Calculated properties

Task: estimate the HSE06 result for Cd$_{2}$Sc$_{3}$InO$_{8}$ (space group R$\bar{3}$m) (-1.2% biaxial strain in the (0001) plane).
Answer: calculated VBM–CBM gap 4.05 eV

Q: What does WC give for ordered Ta$_{0.5}$Nb$_{0.5}$CoSi (space group P$\bar{4}$m2)?
A: The calculated VBM–CBM gap is 0.98 eV.

Experimentally, BiSbSe2Te (phase not stated) at ambient pressure has a band gap of 0.3 eV (single crystal, approximate, bulk gap of topological insulator).
Task: estimate the PBEsol+D3(BJ) result for BiSbSe2Te (space group P21/m) (at 2 GPa).
Answer: calculated VBM–CBM gap 0.22 eV

Task: estimate the LDA result for MoSi2-type Zr2Pd (space group I4/mmm) (+4.5% shear strain between [110] and [001]).
Answer: calculated VBM–CBM gap 0.00 eV